compound, symmetry, case, theory, remark, surface energy [J/m²]
ullmannite-type PdSbTe(0 0 1) slab, -, 6.6-Å-thick slab, PET-MAD-S 1.6 (machine-learned potential), -, 0.39
ZrPtSi, F-43m, "(110) surface, 10.7 Å film", LDA, doubtful: it includes the strain energy of another functional's geometry, 2.42
CoPd2Ni, Pmm2, "(110) surface, 10.6 Å film", GGA-PBEsol, -, 1.86
tetragonal ordered Hg₀.₅Mg₀.₅S(1 1 0) slab, P4/mmm, 8.0-Å-thick slab, GGA-PBEsol, -, 0.36
ZrTi2N3, P-3m1, "(10-10) surface, 5.3 Å film", PET-OMAD-S (machine-learned potential), -, 3.04
tetragonal ordered Sn₀.₅Si₀.₅O₂(1 0 0) slab, P4̄2₁m, 6.7-Å-thick slab, rigid-ion Morse (force field), -, 1.56
cubic Li₂AuGa(1 1 0) slab, F4̄3m, 8.7-Å-thick slab, PET-OMat-S (machine-learned potential), -, 0.76
tetragonal WCu(1 1 0) slab, P4/mmm, 7.5-Å-thick slab, GGA-PBEsol, doubtful: it includes the strain energy of another functional's geometry, 2.76
wurtzite InSb(101̄0) slab, P6₃mc, 8.1-Å-thick slab, SevenNet-l3i5 (machine-learned potential), -, 0.26
rhombohedral ordered Mg₀.₅Zn₀.₅O(101̄0) slab, R3̄m, 3.5-Å-thick slab, GGA-PBEsol, -, 1.59
FeCo2, Cmcm, "(001) surface, 6.1 Å film", vdW-DF-cx, doubtful: it includes the strain energy of another functional's geometry, 2.84
orthorhombic TaNbWC₃(0 1 0) slab, Imm2, 8.9-Å-thick slab, GGA-PBE, -, 1.42